Simulation summary

NbMoSe3Te [Pmn21], sheet, 1 layer / HSE06+D3(BJ) / DOS within ~0.2 eV of E_F: 0.517 states/eV per atom
Zr4GaSi, (101) film, about 8 Å thick (on the ordered crystal's own axes), with Cd for the outermost Ga / HSE / DOS within ~0.2 eV of E_F: 0.698 states/eV per atom
Mg1 Zr2 [C2/m] / r²SCAN+SOC / DOS within ~0.2 eV of E_F: 0.532 states/eV per atom / Fermi velocity averaged over the Fermi surface: 4.269 10⁵ m/s
Au5 Hf1(010) [Cmmm], 18.1 Å thick layer / r²SCAN+SOC / DOS within ~0.2 eV of E_F: 0.450 states/eV per atom
Sc3 Se1 Si1, (100) thin film, thickness t ≈ 15 Å (ordered-cell indices), Y substitution at the outermost Sc sites / r²SCAN / DOS within ~0.2 eV of E_F: 1.009 states/eV per atom
Hf1 Si1 Ti1(101̄0) [P6̄2m], 18.0 Å thick layer / rev-vdW-DF2 / DOS within ~0.2 eV of E_F: 0.762 states/eV per atom
Ag2 Au2 Bi1 Sn1(100) [I4mm], 4.1 Å thick layer / r²SCAN+SOC (remark: doubtful) / DOS within ~0.2 eV of E_F: 0.339 states/eV per atom
Ga1 N1, (110) thin film, ~8 Å thick, outermost Ga replaced by In / vdW-DF3-opt1 / DOS within ~0.2 eV of E_F: 0.156 states/eV per atom
Ir2 Pd1 Ti3 [P4/mmm] / HSE / DOS within ~0.2 eV of E_F: 0.770 states/eV per atom
As1 Fe3(0001) [P6₃/mmc], 4.2 Å thick layer / GGA-PBEsol / DOS within ~0.2 eV of E_F: 0.749 states/eV per atom / electron spin polarization in an energy window around E_F: 2.37 % / largest single-site spin moment (m_max): 2.173 μ_B
Fe2 Mo1 Pt3 [P4/mmm] / GGA-PBEsol / DOS within ~0.2 eV of E_F: 0.661 states/eV per atom / electron spin polarization in an energy window around E_F: -13.72 % / largest single-site spin moment (m_max): 2.931 μ_B
Ge1 Ni2 V1, (010) thin film, thickness t ≈ 8 Å (ordered-cell indices), Pd substitution at the outermost Ni sites / r²SCAN / DOS within ~0.2 eV of E_F: 0.691 states/eV per atom